Calculated properties

MnFePb₂ (P4/mmm) by PET-OMat-S (machine-learned potential) (remark: doubtful: it relaxed to a cell whose proportions differ from the given one's by over 8%) => volume 21.1 Å³ per atom
Sr₂Cu₂O₅ (Pbam), +1.2% uniaxial deformation along [100] by r2SCAN+SOC => computed band gap 0.00 eV
MnS (P4₂/mnm), 10 GPa by r2SCANh => magnetic moment 0.00 μB per atom
Pb₂HgO₂Cl₂ (C2/m), under biaxial strain of +1.2% in the (010) plane by rev-vdW-DF2 => onset of strong absorption (10 per μm) 3.097 eV, reflectance at 589 nm 19.76 %, refractive index at 589 nm 2.600, extinction coefficient at 589 nm 0.000, refractive index at 193 nm 2.194, extinction coefficient at 193 nm 1.655